DFT results

Formula	Case	Method	Remark	Core-level C 1s binding energy (from the vacuum level of the adsorbate-free surface, calibrated to one measured line) [eV]
H–Si(100)(2×1) with one Si–H bond per dimer atom	C atom (in C11H21O2; bonded to H, O and 2 C) of reacted 2,2,6,6-tetramethyl-3,5-heptanedione (enol) (turned into C11H21O2 (with H from the slab, on Si)), θ = 0.42 nm⁻²	PBEsol ΔSCF on r2SCAN+rVV10 geometries	its lab check passed, but had no case like this; other products may be lower	290.78
amorphous SiO2 with 4.1 OH groups/nm²	C atom (in C4H10Al; bonded to 3 H and C; one of 2 alike) of reacted AlEt3 (split into C4H10Al (on O) and C2H5 (on Si)), θ = 0.69 nm⁻²	PBEsol ΔSCF on r2SCAN+rVV10 geometries	its lab check passed, but had no case like this; one small patch, and a learned potential made the glass; the surface is metastable, as it has a lower form; other products may be lower	289.89